Crystal	Symmetry	Case	Functional	Remark	Result
CoSi2	Fm-3m	fluorite-type structure, in uniaxial strain normal to (111), lateral lattice held	PBEsol	not checked against measurements; in r2SCAN an instability sets in before the peak	σ_ideal (uniaxial strain, first true-stress peak) 33.4 GPa; engineering tensile strain at peak stress 24 %
Ge dangling bond (backed by three O) with P in place of the Ge near the interface of nitrided GeO2 on Ge(001)	-	5.1 Å into the a-GeO2 from interface 1	HISS	one site in one model; one charge is only metastable; the same calculation in HSE06 missed its lab check	defect level (+1/0) above EV of germanium -0.58 eV
gas-phase DI process e⁻ + RuF(CO)2 → 2e⁻ + RuF(CO)⁺ + CO	-	-	B2GP-PLYP-D3(BJ)//ωB97X-D3(BJ)	not checked against measurements; a ground state's spin is unsure	thermochemical reaction threshold ΔE(0 K) 11.32 eV
β-Si3N4	P63/m	Cr on Si's site, neutral, 2 unpaired electrons, averaged over directions	HSE06 (partly with r2SCAN force constants) + T-matrix and Boltzmann transport	the same calculation in r2SCAN missed its lab check; leaves out scattering by the defect's spin or reorientation; this method makes the pure crystal's conductivity far too high; a defect's relative effect may be much too large	defect concentration at which κ_latt(300 K) is 10% below its defect-free value 7.5e+18 cm⁻³; defect concentration at which κ_latt(300 K) is 50% below its defect-free value 1.2e+20 cm⁻³
gaseous YI3	-	name: yttrium triiodide	ωB97M-V//ωB97X-D3(BJ)	-	energy of the relaxed cation relative to the cation at the neutral geometry -0.70 eV; anion relaxation energy (E_relaxed − E_neutral geometry) -0.22 eV
amorphous In-Zn-O with In:Zn = 1:1	-	O atom (of a hydroxyl; neighbours In at 2.14 Å (which has 6 O), In at 2.19 Å (6 O), In at 2.39 Å (6 O); H at 0.989 Å; 0.99 Å from the defect) at an O vacancy holding two H (charge +2; as one H on metal and a hydroxyl; the missing O was bonded to 4 In; nearest metals In at 2.0 Å, In at 2.1 Å, In at 2.4 Å, In at 2.6 Å and In at 3.5 Å)	HSE06 on r2SCAN geometries	such values missed their lab check; a learned potential made the glass	¹⁷O C_Q -4.80 MHz; asymmetry parameter of the nuclear quadrupole interaction 0.67
amorphous Ga2O3	-	O atom (bonded to 3 Ga; 2.65 Å from the defect) at an O vacancy (charge 0; the missing O was bonded to 3 Ga; nearest metals Ga at 1.5 Å, Ga at 1.6 Å, Ga at 2.5 Å, Ga at 3.3 Å and Ga at 3.3 Å)	HSE06 on r2SCAN geometries	such values missed their lab check; a learned potential made the glass; the sign means little, as η is near 1	¹⁷O C_Q -5.02 MHz
F/H-terminated GaN(10-10) (one F per surface Ga, one H per surface N)	-	etch step *NH + HBr(g) → Br (on 1 Ga) + *NH-H (HBr splitting its H-Br bond), 0.99 nm² surface cell	rev-vdW-DF2//r2SCAN+rVV10	not checked against measurements	energy of adsorption before reaction (negative = favourable) -0.42 eV; reaction energy ΔEr (product relative to isolated reactants) 0.93 eV